Simulation summary

According to HSE06, a neutral Sn vacancy in a sheet of SnSe2 (36-atom cell) has an ionization potential (IP) of 6.11 eV.
According to revPBE, the ordered Sb2S1.5Te1.5 (010) surface (C2/m, monoclinic) (4.1 Å film) has an ionization potential (IP) of 4.45 eV.
According to r²SCAN, the β-Ga2O3 (100) surface (18.2 Å film) has an ionization potential (IP) of 7.42 eV.
According to RPBE, the Ag2Se (100) surface (Cmcm, orthorhombic) (6.8 Å film) has an ionization potential (IP) of 4.94 eV.